{"compound": "Sc2CoIn", "space_group": "P4/mmm", "method": "r2SCAN+rVV10", "hyperbolic bandwidth [eV]": 0.00, "C*ab": 5, "CIE 1976 lightness (L*)": 73, "colour coordinate a*": 0.00, "yellowness (b*)": -5, "lowest principal plasma energy [eV]": 3.12}
{"compound": "TmCuTe2", "space_group": "P3m1", "system": "temperature: 300, grain: 20", "method": "Boltzmann equation in PET-OMat, on a structure that the potential relaxed and DFT didn't", "mean phonon thermal conductivity κph at room temperature and 20 nm grain size from the Boltzmann transport equation with a machine-learned interatomic potential [W/m-K]": 0.86}
{"compound": "Ca2HgTl", "space_group": "Fm-3m", "system": "start: PBEsol", "method": "G0W0 from PBEsol", "excited-electron lifetime at 2 eV from one-shot GW on top of PBEsol [fs]": 7.1, "inelastic mean free path λ for electrons at 2 eV from one-shot GW with a PBEsol starting point [nm]": 2.6, "G0W0/PBEsol hot-hole lifetime at 2 eV [fs]": 2.1, "hot-hole inelastic scattering length at 2 eV by G0W0 starting from PBEsol [nm]": 1.6, "inelastic mean free path λ for electrons at 5 eV from one-shot GW with a PBEsol starting point [nm]": 0.4}
{"compound": "Fe2Si", "space_group": "P-3m1", "method": "r2SCAN+DMFT at 600 K with a fixed double counting", "relative change in ρ at one-tenth of the assumed scattering rate [%]": 11, "thermoelectric power factor S²σ of the paramagnetic phase at 600 K from DMFT [μW/(cm K²)]": 3.0, "κel (DMFT, PM phase, T = 600 K) [W/m-K]": 6.8}
{"compound": "Sr2NiSi", "space_group": "R3m", "method": "r2SCAN, with independent particles", "k (film, λ = 365 nm)": 1.24, "thin-film refractive index (n) at λ = 365 nm": 1.24}
{"compound": "Ti4WIr3", "space_group": "Im-3m", "system": "(111) face", "method": "r2SCAN", "surface formation energy [J m⁻²]": 2.70}
{"compound": "Ca2CoTaO6", "space_group": "P21/m", "method": "r2SCAN+U", "G [GPa]": 90, "Young's modulus of elasticity [GPa]": 230}
{"compound": "Na2TiGeO5", "space_group": "P4/nmm", "method": "r2SCAN", "G [GPa]": 48, "Young's modulus of elasticity [GPa]": 124}